Simulation summary

Compound & Space group & System & Functional & Remark & Result \\
\hline
ordered Sn$_{0.125}$Ge$_{0.75}$Si$_{0.125}$ & P3m1 & - & DFT-PBEsol & - & unit-cell parameter a 4.060 Å; c 13.34 Å; crystallographic density D$_{x}$ 5.082 g/cm³; mean nearest-neighbour distance 2.469 Å; minimum first-shell coordination distance d$_{min}$ of Ge 2.435 Å; distance from Ge to its farthest first-shell neighbor 2.563 Å \\
SnZrPb$_{2}$O$_{6}$ & Amm2 & -1.5% biaxial strain in the (100) plane & DFT-PBEsol & - & orientationally averaged effective hole mass (harmonic average) 0.579 m0; ΔE vs. the undeformed cell 6.340 meV/atom; mean in-plane stress σ$_{∥}$ (positive = tensile) -4.723 GPa \\
TiMnO$_{3}$ & Imma & - & DFT-PBE & not the ground state & calculated band gap E$_{g}$ 0.39 eV \\
ordered Ge$_{0.5}$Si$_{0.5}$C & P6$_{3}$mc & - & DFT-PBEsol & - & V/N 11.2 Å³ per atom \\